r2SCAN+D4 run on ZnMgO2 in P-3m1, No. 164 finished: volume = 9.4 Å³ per atom
DFT-PBEsol run on BiNaO2 in P4mm, No. 99 (remark: doubtful: it includes the strain energy of another functional's geometry) finished: energy of formation = -1.26 eV per atom